DFT results

At the HSE06@PBE level, the (010) surface of Ga3PAs2 in Imm2 (17.8 Å film) shows an ionization energy of 5.3 eV.